First-principles data

Formula & System & Theory & Remark & Core-level In 3d5/2 binding energy (from the vacuum level of the adsorbate-free surface, calibrated to one measured line) [eV] \\
\hline
hydroxylated bixbyite In2O3(111), with 3.4 bridging OH per nm² & surface In atom (bonded to 5 O, and to S of the adsorbate; 1.6 Å below the adsorbate-free surface's top heavy atom) beside reacted EtSH (split into C2H5S (on In) and H (on O)), coverage 0.56 per nm² & PBEsol ΔSCF on r2SCAN+rVV10 geometries & its lab check passed, but had no case like this; its calibration, in a metal, may not carry over; other products may be lower & 448.55 \\
clean amorphous InGaZnO$_4$ surface & surface In atom (bonded to 4 O, and to Cl of the adsorbate; 1.1 Å below the adsorbate-free surface's top heavy atom) beside intact adsorbed Si2Cl6, θ = 0.86 nm⁻² & r2SCAN ΔSCF on r2SCAN+rVV10 geometries & its lab check passed, but had no case like this; one small patch, and a learned potential made the glass; its calibration, in a metal, may not carry over; at best metastable, as a reacted form is lower & 450.87 \\